Simulation summary

Crystal; Space group; System; Functional; Remark; Result
rhombohedral SiC3; R3m; (11-20)-oriented surface, 5.6-Å-thick slab; HSE06@PBE; -; ionization potential (IP) 5.56 eV
TiCrC2; R-3m; neutral Ti vacancy, 28-atom cell; DFT (LDA); -; DOS near EF (about ±0.4 eV) 0.518 states/eV per atom
rhombohedral In2Ga2As3Sb; R3m; -; DFT-PBEsol; -; "cell length a 4.240 Å; length of lattice vector c 41.53 Å"
Ti4S2Te5Se; -; 2D slab; DFT (LDA); doubtful; cell length a 6.896 Å